We ran DFT (r2SCAN) on TbNiSiH₂ (space group P6₃/mmc) and found that its bulk modulus K is 121 GPa.
When Zn12As7Te2 (space group C2/m) is calculated with DFT (PBEsol), the density ρ is 5.77 g/cm^3 and the Fermi-level density of states is 0.16 per eV per atom.
We ran DFT (r2SCAN) on ScAg₃Hg₂(100) (space group C2/m) and found that its vacuum work function is 4.30 eV.
We ran r2SCAN+rVV10 on Cu₂SnSeS₂ (space group Cmc2₁) and found that its net spin moment is 0.00 μB/atom.
We ran r2SCAN+rVV10 on Ac₂MgHfSe₆ (space group P2₁/c) and found that its bulk modulus K is 65 GPa.
We ran DD-r2SCANH on CaTi₂O₅ (space group Pnma) and found that its calculated electronic band gap is 6.65 eV.
When AlNb₄N₅(10-12) (space group P6₃/mmc) is calculated with DFT (r2SCAN), the vacuum work function is 5.01 eV.
We ran DFT (r2SCAN) on CoNi₂B(101) (space group Pnma) and found that its surface energy γ is 2.38 J/m².
When BaPbScTaO₆ (space group R3m) is calculated with DFT (r2SCAN), the formation enthalpy is -3.05 eV/atom.
We ran DFT (r2SCAN) on WMoOsB(011) (space group Cmc2₁) and found that its surface energy γ is 3.27 J/m².
We ran DFT (r2SCAN) on Ni₅Si₃ (space group P-1) and found that its formation enthalpy is -0.49 eV/atom.
We ran DFT (r2SCAN) on La₄₇NbAl₁₆ (space group I4/mmm) (without spin polarization) and found that its formation enthalpy is -0.20 eV/atom.
When LaHf₂N₃ (space group Immm) is calculated with DFT (PBEsol), the net spin moment is 0.00 μB/atom.
We ran r2SCAN+rVV10 on SiO2 (space group I-42d) and found that its net spin moment is 0.00 μB/atom.
We ran DFT (r2SCAN) on Cd₄ZnTe₅ (space group I-4) and found that its high-frequency dielectric constant ε∞ (r2SCAN) is 7.58.
We ran DFT (LDA) on HgSc₂Hf₂N₃(10-12) (space group P6₃/mmc) and found that its surface energy γ is 1.96 J/m².